LAK with a full core hole on r2SCAN geometries predicts that an O atom (neighbours Ga at 1.84 Å (which has 4 O), Ga at 1.84 Å (4 O), Zn at 1.96 Å (5 O)) in amorphous In-Ga-Zn oxide (In:Ga:Zn = 1:4:1) (defect-free, quenched sample 6, rearranged to a lower form, 1 eV broadening, energy scale calibrated to ZnO's measured peak) (remark: not checked against measurements; a learned potential made the glass) has a peak absorption cross section at the oxygen K edge (1st peak out of 2) of 1.33 Mb and an oxygen K-edge photoabsorption cross section at peak 2 of 2 of 0.43 Mb.

LAK with a full core hole on r2SCAN geometries gives an O atom (neighbours Ga at 1.94 Å (which has 4 O), Zn at 2.00 Å (4 O), Zn at 2.02 Å (3 O), Zn at 2.04 Å (4 O); 2.5 Å from the defect) at an O vacancy (charge 0; the missing O was bonded to 2 In and 2 Zn; nearest metals Zn at 1.6 Å, In at 1.9 Å, In at 2.4 Å, Zn at 2.6 Å and Ga at 3.3 Å) in a-In–Ga–Zn–O with cation ratio In:Ga:Zn = 1:1:2 (broadening of 1 eV, energy axis shifted so the ZnO peak matches experiment) (remark: not checked against measurements; a learned potential made the glass) a peak absorption cross section at the oxygen K edge (1st peak out of 2) of 1.33 Mb and an oxygen K-edge photoabsorption cross section at peak 2 of 2 of 0.43 Mb.

r2SCAN with a full core hole predicts that an O atom (neighbours Ga at 1.87 Å (which has 4 O), Ga at 1.89 Å (4 O), In at 2.11 Å (5 O); 2.23 Å from the defect) at an O vacancy (charge 0; the missing O was bonded to 3 Ga; nearest metals Ga at 1.5 Å, Ga at 1.6 Å, Ga at 2.3 Å, In at 3.1 Å and Ga at 3.4 Å) in amorphous In-Ga oxide (In:Ga = 1:5) (1 eV broadening, energy scale calibrated to ZnO's measured peak) (remark: not checked against measurements; a learned potential made the glass) has a peak absorption cross section at the oxygen K edge (1st peak out of 5) of 0.95 Mb, an oxygen K-edge photoabsorption cross section at peak 2 of 5 of 0.81 Mb, a σ_peak (O K-edge XAS, peak 3 of 5) of 1.05 Mb, an O K-edge absorption cross section at the 4th of 5 peaks of 0.52 Mb and an O K-edge absorption cross section at the 5th of 5 peaks of 0.44 Mb.

r2SCAN with a full core hole predicts that an O atom (neighbours Zn at 1.79 Å (which has 3 O), Zn at 1.91 Å (4 O), Zn at 1.91 Å (4 O); 3.02 Å from the defect) at an O vacancy (charge 0; the missing O was bonded to 1 Ga and 2 Zn; nearest metals Ga at 1.5 Å, Zn at 1.5 Å, Zn at 2.2 Å, Zn at 3.2 Å and Zn at 3.6 Å) in non-crystalline Ga-Zn oxide of metal composition Ga:Zn = 1:5 (broadening of 1 eV, energy axis shifted so the ZnO peak matches experiment) (remark: not checked against measurements; a learned potential made the glass) has a peak absorption cross section at the oxygen K edge (1st peak out of 4) of 0.90 Mb, an oxygen K-edge photoabsorption cross section at peak 2 of 4 of 0.77 Mb, a σ_peak (O K-edge XAS, peak 3 of 4) of 0.52 Mb and an O K-edge absorption cross section at the 4th of 4 peaks of 0.53 Mb.

LAK with a full core hole on r2SCAN geometries gives an O atom (neighbours In at 2.07 Å (which has 6 O), In at 2.07 Å (5 O), In at 2.11 Å (6 O)) in non-crystalline In-Zn oxide of metal composition In:Zn = 5:1 (defect-free, melt-quenched sample 1, broadened by 1 eV, energy scale aligned to the experimental peak of ZnO) (remark: not checked against measurements; a learned potential made the glass) a peak absorption cross section at the oxygen K edge (1st peak out of 3) of 1.11 Mb, an oxygen K-edge photoabsorption cross section at peak 2 of 3 of 0.63 Mb and a σ_peak (O K-edge XAS, peak 3 of 3) of 0.49 Mb.

r2SCAN with half a core hole gives an O atom (neighbours Ga at 1.84 Å (which has 4 O), Zn at 1.95 Å (4 O), Zn at 1.97 Å (5 O), Zn at 2.35 Å (5 O)) in a-In–Ga–Zn–O with cation ratio In:Ga:Zn = 1:3:6 (defect-free, melt-quenched sample 5, broadened by 1 eV, energy scale aligned to the experimental peak of ZnO) (remark: not checked against measurements; a learned potential made the glass) a peak absorption cross section at the oxygen K edge (1st peak out of 3) of 1.48 Mb, an oxygen K-edge photoabsorption cross section at peak 2 of 3 of 0.60 Mb and a σ_peak (O K-edge XAS, peak 3 of 3) of 0.42 Mb.

r2SCAN with a full core hole predicts that an O atom (neighbours Ga at 1.86 Å (which has 4 O), In at 2.11 Å (5 O), In at 2.14 Å (4 O)) in reduced-density amorphous InGaZnO₄ (ρ = 4.75 g cm⁻³) (defect-free, melt-quenched sample 7, broadened by 1 eV, energy scale aligned to the experimental peak of ZnO) (remark: not checked against measurements; a learned potential made the glass) has a peak absorption cross section at the oxygen K edge (1st peak out of 2) of 0.92 Mb and an oxygen K-edge photoabsorption cross section at peak 2 of 2 of 0.93 Mb.

LAK with a full core hole on r2SCAN geometries predicts that an O atom (neighbours Zn at 1.93 Å (which has 4 O), Zn at 1.97 Å (4 O), Zn at 1.97 Å (4 O), In at 2.20 Å (5 O); 2.74 Å from the defect) at an O vacancy (charge 0; the missing O was bonded to 2 In and 2 Zn; nearest metals Zn at 1.7 Å, In at 2.1 Å, In at 2.1 Å, Zn at 2.7 Å and Zn at 3.3 Å) in amorphous In-Zn oxide (In:Zn = 1:2) (1 eV broadening, energy scale calibrated to ZnO's measured peak) (remark: not checked against measurements; a learned potential made the glass; it may ionize in a larger cell) has a peak absorption cross section at the oxygen K edge (1st peak out of 3) of 0.84 Mb, an oxygen K-edge photoabsorption cross section at peak 2 of 3 of 0.38 Mb and a σ_peak (O K-edge XAS, peak 3 of 3) of 0.39 Mb.

LAK with a full core hole on r2SCAN geometries predicts that an O atom (neighbours Ga at 1.92 Å (which has 4 O), Ga at 1.92 Å (4 O), Zn at 2.04 Å (5 O), Zn at 2.08 Å (4 O)) in non-crystalline Ga-Zn oxide of metal composition Ga:Zn = 1:1 (defect-free, melt-quenched sample 3, broadened by 1 eV, energy scale aligned to the experimental peak of ZnO) (remark: not checked against measurements; a learned potential made the glass) has a peak absorption cross section at the oxygen K edge (1st peak out of 2) of 1.16 Mb and an oxygen K-edge photoabsorption cross section at peak 2 of 2 of 1.33 Mb.

r2SCAN with a full core hole gives an O atom (neighbours Ga at 1.89 Å (which has 4 O), Ga at 1.90 Å (5 O), Zn at 2.01 Å (4 O), Zn at 2.45 Å (5 O)) in non-crystalline Ga-Zn oxide of metal composition Ga:Zn = 1:2 (defect-free, melt-quenched sample 1, broadened by 1 eV, energy scale aligned to the experimental peak of ZnO) (remark: not checked against measurements; a learned potential made the glass) a peak absorption cross section at the oxygen K edge (1st peak out of 4) of 1.09 Mb, an oxygen K-edge photoabsorption cross section at peak 2 of 4 of 0.87 Mb, a σ_peak (O K-edge XAS, peak 3 of 4) of 0.78 Mb and an O K-edge absorption cross section at the 4th of 4 peaks of 0.31 Mb.

r2SCAN with a full core hole gives an O atom (neighbours In at 2.07 Å (which has 5 O), In at 2.08 Å (6 O), In at 2.14 Å (6 O), Zn at 2.20 Å (5 O)) in amorphous In-Zn oxide (In:Zn = 2:1) (defect-free, quenched sample 8, 1 eV broadening, energy scale calibrated to ZnO's measured peak) (remark: not checked against measurements; a learned potential made the glass) a peak absorption cross section at the oxygen K edge (1st peak out of 3) of 0.93 Mb, an oxygen K-edge photoabsorption cross section at peak 2 of 3 of 0.82 Mb and a σ_peak (O K-edge XAS, peak 3 of 3) of 0.86 Mb.

LAK with a full core hole on r2SCAN geometries gives an O atom (neighbours Ga at 1.84 Å (which has 4 O), Ga at 2.05 Å (5 O), In at 2.21 Å (6 O), In at 2.43 Å (6 O); 2.68 Å from the defect) at an O vacancy (charge 0; the missing O was bonded to 1 In and 2 Ga; nearest metals Ga at 1.5 Å, In at 2.1 Å, Ga at 2.1 Å, In at 3.0 Å and In at 3.5 Å) in non-crystalline In-Ga oxide of metal composition In:Ga = 2:1 (broadening of 1 eV, energy axis shifted so the ZnO peak matches experiment) (remark: not checked against measurements; a learned potential made the glass) a peak absorption cross section at the oxygen K edge (1st peak out of 2) of 1.15 Mb and an oxygen K-edge photoabsorption cross section at peak 2 of 2 of 0.65 Mb.

r2SCAN with a full core hole predicts that an O atom (neighbours Zn at 1.98 Å (which has 5 O), In at 2.06 Å (5 O), In at 2.11 Å (5 O)) in amorphous In-Ga-Zn oxide (In:Ga:Zn = 4:1:1) (defect-free, quenched sample 7, rearranged to a lower form, 1 eV broadening, energy scale calibrated to ZnO's measured peak) (remark: not checked against measurements; a learned potential made the glass) has a peak absorption cross section at the oxygen K edge (1st peak out of 2) of 0.93 Mb and an oxygen K-edge photoabsorption cross section at peak 2 of 2 of 0.65 Mb.

LAK with a full core hole on r2SCAN geometries gives an O atom (neighbours Zn at 1.90 Å (which has 3 O), Zn at 1.91 Å (3 O), Zn at 1.98 Å (5 O), In at 2.23 Å (5 O); 3.08 Å from the defect) at an O vacancy (charge +2; the missing O was bonded to 4 Zn; nearest metals Zn at 2.5 Å, Zn at 2.6 Å, Zn at 2.6 Å, Zn at 2.9 Å and Zn at 3.0 Å) in a-In–Ga–Zn–O with cation ratio In:Ga:Zn = 5:1:6 (broadening of 1 eV, energy axis shifted so the ZnO peak matches experiment) (remark: not checked against measurements; a learned potential made the glass) a peak absorption cross section at the oxygen K edge (1st peak out of 4) of 0.90 Mb, an oxygen K-edge photoabsorption cross section at peak 2 of 4 of 0.88 Mb, a σ_peak (O K-edge XAS, peak 3 of 4) of 0.69 Mb and an O K-edge absorption cross section at the 4th of 4 peaks of 0.50 Mb.

r2SCAN with a full core hole gives an O atom (of a hydroxyl; neighbours Zn at 1.99 Å (which has 4 O), Zn at 2.04 Å (4 O), Zn at 2.07 Å (5 O); H at 0.999 Å; 1.0 Å from the defect) at interstitial H (charge +1; as a hydroxyl; nearest metals Zn at 2.3 Å, Zn at 2.4 Å, Zn at 2.6 Å, Zn at 2.7 Å and Zn at 2.8 Å) in non-crystalline In-Zn oxide of metal composition In:Zn = 1:5 (broadening of 1 eV, energy axis shifted so the ZnO peak matches experiment) (remark: not checked against measurements; a learned potential made the glass; includes a lasting rearrangement of the glass) a peak absorption cross section at the oxygen K edge (1st peak out of 4) of 0.87 Mb, an oxygen K-edge photoabsorption cross section at peak 2 of 4 of 1.33 Mb, a σ_peak (O K-edge XAS, peak 3 of 4) of 0.71 Mb and an O K-edge absorption cross section at the 4th of 4 peaks of 0.46 Mb.

r2SCAN with a full core hole gives an O atom (neighbours Zn at 1.81 Å (which has 3 O), Zn at 1.88 Å (4 O), Zn at 2.06 Å (4 O), Zn at 2.07 Å (4 O); 2.76 Å from the defect) at an O vacancy (charge +2; the missing O was bonded to 1 In and 3 Zn; nearest metals Zn at 2.4 Å, In at 2.4 Å, Zn at 2.5 Å, Zn at 2.7 Å and Zn at 2.9 Å) in amorphous In-Zn oxide (In:Zn = 1:3) (1 eV broadening, energy scale calibrated to ZnO's measured peak) (remark: not checked against measurements; a learned potential made the glass) a peak absorption cross section at the oxygen K edge (1st peak out of 2) of 1.12 Mb and an oxygen K-edge photoabsorption cross section at peak 2 of 2 of 0.40 Mb.